Calculated properties

When Ag2CdSnTe2Se2 (space group Fmm2, no. 42) is calculated with r2SCAN+rVV10, the elastic constant C11 is 66.7 GPa, the elastic constant C12 is 30.6 GPa, the elastic constant C13 is 40.7 GPa, the elastic constant C22 is 71.7 GPa, the elastic constant C23 is 43.2 GPa and the elastic constant C33 is 57.8 GPa.
When Y6Ge2SbSe3 (space group C2/m, no. 12) is calculated with r2SCAN+rVV10, the mean net atomic charge of Y from Bader analysis is 1.75 e, the mean net atomic charge of Ge from Bader analysis is -2.11 e, the mean net atomic charge of Sb from Bader analysis is -1.77 e and the mean net atomic charge of Se from Bader analysis is -1.50 e.
We ran DFT (r2SCAN) on Sr2LaF7 (space group R3m, no. 160) and found that its formation enthalpy is -4.28 eV per atom.
When Rb2NiI5 (space group I4mm, no. 107) is calculated with r2SCAN+U+rVV10, the Ni quadrupolar coupling magnitude is 29.4 MHz and the highest NQR transition frequency for Ni is 14.7 MHz.
We ran r2SCAN shifted to the HSE06 gap + SOC on Na2NpN3 (space group C2/m, no. 12) and found that its RI at 589 nm (11° from the c axis) is 2.35, its refractive index at 589 nm in a direction 11° from the a axis is 2.97 and its refractive index along the b axis at 589 nm is 3.31.
When ordered MgIn0.5Al0.5 (space group Pmmm, no. 47) is calculated with DFT (r2SCAN), the formation enthalpy is -0.05 eV per atom.
We ran r2SCAN+rVV10 on BaLaPd2Sb2 (space group P-3m1, no. 164) and found that its Ba 5p electron count per atom (filled states) is 6.0, its EF-referenced center of mass of the occupied Ba 5p partial DOS is -13.37 eV, its La 5d electron count per atom (filled states) is 1.9, its EF-referenced center of mass of the occupied La 5d partial DOS is -2.28 eV, its La 4f electron count per atom (filled states) is 0.2 and its EF-referenced center of mass of the occupied La 4f partial DOS is -1.47 eV.
When NaCrNpO6 (space group C2/c) is calculated with DFT (r2SCAN), the formation energy relative to the convex hull is 150 meV atom⁻¹, the cohesive energy of the solid is 5.23 eV per atom, the ρ is 5.68 g cm⁻³ and the formation energy with SOC is -2.390 eV per atom.
We ran DFT (r2SCAN) on Yb2CdO2(SO4) (space group P-1, no. 2) and found that its density of states at the Fermi level with spin-orbit coupling is 0.93 per eV per atom.
When Li2TlPdBr6 (space group P-1, no. 2) is calculated with r2SCAN+rVV10, the mean atomic volume is 28.4 Å³ per atom.
We ran r2SCAN+rVV10 on lithium tetrabromoaluminate (LiAlBr4) (space group I-4, no. 82) and found that its basal-plane hole effective mass is 4.6 m_0 and its hole effective mass along the c axis is 3.2 m_0.
When Y6GeTe2Se3 (space group C2/m, no. 12) is calculated with r2SCAN+rVV10, the reflectance at a wavelength of 450 nm is 27 %, the reflectance at a wavelength of 550 nm is 25 %, the reflectance at a wavelength of 633 nm is 22 % and the reflectance at a wavelength of 650 nm is 22 %.
When TiRuPt (space group Cm, no. 8) is calculated with DFT (r2SCAN), the reflectance at a wavelength of 450 nm is 62 %, the reflectance at a wavelength of 550 nm is 62 %, the reflectance at a wavelength of 633 nm is 60 % and the reflectance at a wavelength of 650 nm is 60 %.
We ran DFT (r2SCAN) on La3Sc5 (space group Cmmm) and found that its elastic constant C11 is 44.4 GPa, its elastic constant C12 is 35.9 GPa, its elastic constant C13 is 35.6 GPa, its elastic constant C22 is 68.4 GPa, its elastic constant C23 is 12.2 GPa and its elastic constant C33 is 71.9 GPa.
When CaIrZnAl (space group C2/m) is calculated with DFT (r2SCAN), the EFG Vzz (Ca) is -3.96 ×10²¹ V/m², the EFG asymmetry (Ca) is 0.89, the Ca quadrupolar coupling magnitude is 3.91 MHz, the highest NQR transition frequency for Ca is 0.767 MHz, the EFG Vzz (Zn) is 5.67 ×10²¹ V/m² and the EFG asymmetry (Zn) is 0.60.
When In2GeF6 (space group Fm-3m, no. 225) is calculated with DFT (r2SCAN), the Ge 4p electron count per atom (filled states) is 0.8, the normalized first moment of the occupied Ge 4p projected density of states about the VBM is -5.88 eV, the F 2p electron count per atom (filled states) is 5.6 and the normalized first moment of the occupied F 2p projected density of states about the VBM is -3.95 eV.
We ran DFT (r2SCAN) on MnFe2Zn6 (space group C2/m, no. 12) and found that its plasma frequency is 6.07 eV, its root-mean-square Fermi velocity is 7.70 ×10⁵ m/s, its ρ0 × λ is 12.1 ×10⁻¹⁶ Ω m², its lowest plasma frequency ωp is 5.67 eV, its maximum plasma energy ħω_p is 6.36 eV and its resistivity × MFP along the best axis is 10.9 ×10⁻¹⁶ Ω m².
We ran DFT (r2SCAN) on Yb3AuIn3Ge2 (space group P-62m, no. 189) and found that its In 5s electron count per atom (filled states) is 1.0, its EF-referenced center of mass of the occupied In 5s partial DOS is -6.23 eV, its In 5p electron count per atom (filled states) is 2.0, its EF-referenced center of mass of the occupied In 5p partial DOS is -3.58 eV, its Ge 4s electron count per atom (filled states) is 1.2 and its EF-referenced center of mass of the occupied Ge 4s partial DOS is -8.85 eV.
We ran r2SCAN+U on NiMn2V3(PO4)6 (space group R3) and found that its calculated rate of change of the minimum vertical gap with the natural logarithm of volume is -0.08 eV, its logarithmic volume derivative of the magnetic moment is 0.14 and its incompressibility K is 135 GPa.
We ran DFT (r2SCAN) on Ca5Ag2Zn (space group I4/mcm, no. 140) and found that its formation enthalpy is -0.24 eV per atom.
When NaCa2InCl8 (space group P2/m, no. 10) is calculated with r2SCAN+rVV10, the Ca quadrupolar coupling magnitude is 0.961 MHz, the highest NQR transition frequency for Ca is 0.184 MHz, the EFG Vzz (In) is 6.29 ×10²¹ V/m², the EFG asymmetry (In) is 0.22, the In quadrupolar coupling magnitude is 117 MHz and the highest NQR transition frequency for In is 19.5 MHz.
We ran r2SCAN+rVV10 on C12H14FeN2O2S2 (space group P-1) and found that its formation enthalpy is -0.17 eV per atom.
When Sc2W4Si5 (space group Ibam, no. 72) is calculated with DFT (r2SCAN), the Sc 3d electron count per atom (filled states) is 2.0, the EF-referenced center of mass of the occupied Sc 3d partial DOS is -2.53 eV, the W 5d electron count per atom (filled states) is 5.3, the EF-referenced center of mass of the occupied W 5d partial DOS is -3.07 eV, the Si 3p electron count per atom (filled states) is 2.9 and the EF-referenced center of mass of the occupied Si 3p partial DOS is -4.24 eV.
When LaRuGa5 (space group P4/mmm) is calculated with DFT (r2SCAN), the average Bader volume of La is 20.9 Å^3, the average Bader volume of Ru is 20.2 Å^3 and the average Bader volume of Ga is 19.1 Å^3.